compound  symmetry  theory  ε(0)
CsSmSiS4  P212121  HSEsol  8.9